Simulation summary

When O interstitial in low-density amorphous InGaZnO4 (4.75 g/cm³) (at a site where it rests at charge 0 as a peroxide ion, with O bonded to In at 2.17 Å, In at 2.25 Å, and O bonded to Zn at 2.09 Å, In at 2.16 Å, Fermi level at the conduction band minimum, against ½O2) is calculated with DD-PBE0 (remark: a learned potential made the glass; not checked against measurements, and a related check on crystals missed; one site in one model; includes a lasting rearrangement of the glass), the formation energy at charge -2 is -2.73 eV.
When the OH adsorbate on the Mo(110) slab with a pre-existing adlayer of 2.3 Cp rings/nm² (1.75 nm² cell) is calculated with r2SCAN+rVV10//rev-vdW-DF2 (remark: the same calculation in rev-vdW-DF2 missed its lab check on clean surfaces), the E_form using H2O gas and H2 gas as references is -1.38 eV.
We ran r2SCAN+rVV10//rev-vdW-DF2 on CHCHCHCHCH* on Ru(0001) (remark: the same calculation in rev-vdW-DF2 missed its lab check) and found that its E_form using CH4 gas and H2 gas as references is 3.78 eV.